First-principles data

formula	system	method	remark	result
surface reaction NH₃* → NH₂* + H* over Mo(110) in the presence of 2.3 adsorbed acac groups per nm²	1.75 nm² cell, acac: acetylacetonate	optB88-vdW//rev-vdW-DF2	not checked against measurements; the layer rearranges into a lower form than its reference; the layer has a lower arrangement that the search missed	ΔE_rxn (species adsorbed separately) -0.46 eV
Al(CH₃)₂Cl₂(a) → Al(CH₃)Cl₂(a) + CH₃(a), RuAl(110), Al/Ru termination	-	r2SCAN+rVV10//rev-vdW-DF2	this method puts whole depositions too far uphill; a bond is so stretched that an adsorbate may be little more than its pieces; the slab's lower magnetic state isn't used	ΔE_rxn (species adsorbed separately) -0.63 eV
Al(CH₃)F₂(ads) → AlF₂(ads) + CH₃(ads) on Ni₂Al₃(101̄1) with Al termination	-	r2SCAN+rVV10//rev-vdW-DF2	this method puts whole depositions too far uphill	ΔE_rxn (species adsorbed separately) 0.49 eV
Rh(CH₂CHCH₂)₃(ads) → Rh(CH₂CHCH₂)₂(ads) + CH₂CHCH₂(ads) on I-covered Rh(111), initial I coverage 3.8 atoms nm⁻²	slab cell with a surface area of 1.57 nm²	RPBE//rev-vdW-DF2	this method puts whole depositions too far uphill	ΔE_rxn (species adsorbed separately) -0.75 eV
Ta₂O₅ in the amorphous state	reaction Ta-O + CH3OH → Ta-OCH3 + H-O of one molecule with one Ta-O bond, single reaction site chosen for low ETS and low E_product, 1.97 Å bond, first shell of attacked Ta: 6 O, of leaving O: 2 Ta, θ(Ta–O–Ta) = 171°	r2SCAN on r2SCAN+rVV10 geometries	the same calculation in r2SCAN+rVV10 missed its lab check on reaction energies; a learned potential made the glass; other bonds change too; the search is unsure in glasses with a metal; the attacked bond doesn't fully break	energy change on reaction, starting from the free gas and the gas-free glass (negative when favoured) -0.26 eV
Si(100)-(2×1) surface with every surface dimer terminated by one F per atom	etch step (*Si)2(*SiF)SiF + F(g) → (*Si)2SiF2 + *SiF• (F• breaking the Si-Si dimer bond; biaxially strained by +2%), 1.23 nm² slab cell	rev-vdW-DF2//r2SCAN+rVV10	not checked against measurements	reaction energy with the separated reactants as the zero of energy -4.20 eV
loss of one O atom from adsorbed IrO(CH₂CHCH₂) to the Ir(100) surface, leaving Ir(CH₂CHCH₂)* and O*	-	r2SCAN+rVV10//rev-vdW-DF2	this method puts whole depositions too far uphill	ΔE_rxn (species adsorbed separately) -0.14 eV
dissociation of adsorbed Ta(CH₃)₃(NH)Cl₂ to adsorbed Ta(CH₃)₂(NH)Cl₂ and CH₃ on N-terminated ε-TaN(101̄1)	-	rev-vdW-DF2	this method puts whole depositions too far uphill	ΔE_rxn (species adsorbed separately) -1.75 eV
surface reaction CH₃CH(CH₃)NCCH₂_ads → CH₃C(CH₃)NCCH₂_ads + H_ads on NiSi(010) terminated by both Ni and Si atoms (axis convention b < a < c)	-	r2SCAN+rVV10//rev-vdW-DF2	not checked against measurements	ΔE_rxn (species adsorbed separately) -0.01 eV
cyclo[CH₂CH₂CH₂CH₂CH₂]* → cyclo[CH₂CH₂CH₂CH₂CH]* + H* on the Si/Ti-terminated C54-TiSi₂(131) surface (axes a < b < c)	-	RPBE//rev-vdW-DF2	not checked against measurements	ΔE_rxn (species adsorbed separately) 0.54 eV
the reaction Ti(CH3)2* → Ti(CH2)(CH3)* + H* on Si/Ti-terminated Ti5Si3(0001)	-	rev-vdW-DF2	this method puts whole depositions too far uphill; the program warned about an electronic state	ΔE_rxn (species adsorbed separately) -0.92 eV
reaction HfCpCl3* + H* → HfCl3* + CpH* on Si-terminated HfSi(210) (axes b < c < a)	-	RPBE//rev-vdW-DF2	this method puts whole depositions too far uphill	ΔE_rxn (species adsorbed separately) 0.47 eV
the reaction N2* → 2 N* on Si-terminated NbSi2(10-12) precovered with 5.9 N per nm²	1.53 nm² cell	rev-vdW-DF2	not checked against measurements; the surface itself rearranges; the layer rearranges into a lower form than its reference	ΔE_rxn (species adsorbed separately) -1.16 eV
reaction NiCl2* → NiCl* + Cl* on Ni-terminated δ-Ni2Si(100) (axes b < a < c) precovered with 5.7 Cl per nm²	slab cell with a surface area of 1.05 nm²	rev-vdW-DF2	this method puts whole depositions too far uphill; an adsorbed state may be short-lived; it may split as it lands	ΔE_rxn (species adsorbed separately) -0.10 eV
(111) surface of germanium with every outermost atom terminated by a single hydrogen atom	etch step H(g) → H (on the site's own Ge), with the surface's Ge-Ge (the named bond) parted (the first reaction of H• near the Ge-Ge back bond of (*Ge)2GeH2; once the site has reacted with 1 H2), A_cell = 1.25 nm²	RPBE//r2SCAN+rVV10	not checked against measurements	product energy minus the sum of the isolated reactant energies -1.33 eV
reaction Hf(N(CH3)2)3(NH2)* + H* → Hf(N(CH3)2)2(NH2)* + HN(CH3)2* on Hf/N-terminated HfN(100)	-	RPBE//rev-vdW-DF2	this method puts whole depositions too far uphill	ΔE_rxn (species adsorbed separately) 1.24 eV